Calculated properties

crystal; case; method; remark; core-level Pt 4f7/2 binding energy (from the Fermi level, calibrated to one measured line) [eV]; core-level Pt 4f7/2 binding-energy shift (relative to the substrate's own line) [eV]
bare Pt(111) slab; "surface Pt atom (bonded to 9 Pt, and to C of the adsorbate; 0.2 Å above the adsorbate-free surface's top heavy atom; one of 2 alike) beside the adsorbed product of the step Et* → CH2=CH2* + H* (earlier: Et is adsorbed alone), adsorption density 0.94 nm⁻²"; PBEsol ΔSCF on r2SCAN+rVV10 geometries; "the program warned about the relaxation's electronic state; the product may have lower forms"; 71.30; 0.24